Simulation summary

Al₃BP₃As [Pmm2, No. 25] (biaxial ε_∥ = -1%, (001) plane) was studied in ωB97X, where its calculated VBM–CBM gap equals 5.8 eV.
ordered Rb₀.₅K₀.₅Cl [R3̄m, No. 166] was studied in DFT-HSE06, where its calculated VBM–CBM gap equals 6.3 eV.
InAl₅AsSb₅ [P3m1, No. 156] (external pressure of 1.5 GPa) was studied in DFT-HSE06, where its calculated VBM–CBM gap equals 1.3 eV.
ordered HfTa₀.₅Nb₀.₅N₂ [P3m1, No. 156] was studied in r2SCAN+rVV10, where its calculated VBM–CBM gap equals 0.0 eV.
Within rMS-RPBEl, BaAuZnGa₂ [I4̄m2, No. 119] is found to have a calculated VBM–CBM gap of 0.0 eV.
ordered Ga₀.₅Al₀.₅Te₀.₁₂₅Se₀.₈₇₅ [P3m1, No. 156] (uniaxial strain ∥ [112̄0]: -1%) was studied in HSE06+D3(BJ), where its calculated VBM–CBM gap equals 1.0 eV.
anti-CdI2-type Ti₂O [P3̄m1, No. 164] (uniaxial strain ∥ [11̄00]: +1%) was studied in OFR2, where its calculated VBM–CBM gap equals 0.0 eV.
Within B1WC, Be₃ZnS₂Se₂ [R3m, No. 160] (biaxial ε_∥ = -3%, (0001) plane) is found to have a calculated VBM–CBM gap of 2.2 eV.
Within AM05, Ti₃Al₃Si₂C₄ [P3̄m1, No. 164] is found to have a calculated VBM–CBM gap of 0.0 eV.
SnZrF₆ [R3̄, No. 148] was studied in evGW0@r2SCAN, where its calculated VBM–CBM gap equals 7.9 eV.
Within DFT-HSE06, Ag4Cl3Br [I-42m] (-0.75% uniaxial strain along [001]) is found to have a calculated VBM–CBM gap of 2.6 eV.
Within LC-ωPBE, SrMgTi₂O₆ [Fm3̄m, No. 225] is found to have a calculated VBM–CBM gap of 8.7 eV.